Computed values

r²SCAN predicts that HfFeP (Pnma) has a largest atomic moment of 2.13 μB, a magnetisation of 0.00 T, a size of the spin polarisation at Fermi level of 0.00 % and a lead of parallel spins over the best other order of -49 meV per magnetic atom.

r²SCAN gives LiSr2IrO6 (Cmc21) a largest atomic moment of 0.75 μB, a magnetisation of 0.19 T and a lead of parallel spins over the best other order of 5 meV per magnetic atom.

r²SCAN predicts that Sc7Hf12TiMo4N24 (C2) has a largest atomic moment of 0.39 μB and a lead of parallel spins over the best other order of -9 meV per magnetic atom.

r2SCAN+U predicts that LaNiO3 (R-3c) has a largest atomic moment of 1.19 μB, a magnetisation of 0.20 T, a size of the spin polarisation at Fermi level of 100 % and a lead of parallel spins over the best other order of 35.4 meV per magnetic atom.

r²SCAN gives Ac5Si3 (P63/mcm) (remark: the magnetic order is undecided) a largest atomic moment of 0.06 μB, a magnetisation of 0.03 T, a size of the spin polarisation at Fermi level of 33 % and a lead of parallel spins over the best other order of 1 meV per magnetic atom.

r²SCAN predicts that Cu2IrO5 (C2/c) has a largest atomic moment of 0.67 μB, a magnetisation of 0.00 T, a size of the spin polarisation at Fermi level of 0.00 % and a lead of parallel spins over the best other order of -36 meV per magnetic atom.

r²SCAN predicts that La5Ni6MoN18 (Cm) (remark: the magnetic order is undecided) has a largest atomic moment of 0.27 μB, a magnetisation of 0.03 T and a size of the spin polarisation at Fermi level of 8 %.

r²SCAN gives Zr35WReAl17C18 (P3m1) (remark: the magnetic order is undecided) a largest atomic moment of 0.16 μB, a magnetisation of 0.01 T and a size of the spin polarisation at Fermi level of 0.00 %.